First-principles data

InAl3As4 [P-43m], Cr on In's site, an ordered alloy
functional: DD-RSH-CAM
shortest Cr–As separation, defect charge +1: 2.49 Å
Cr dopant offset from the lattice site at q = +1: 0.02 Å
shortest Cr–As separation, defect charge 0: 2.50 Å
Cr dopant offset from the lattice site at q = 0: 0.12 Å
shortest Cr–As separation, defect charge -1: 2.55 Å
Cr dopant offset from the lattice site at q = -1: 0.00 Å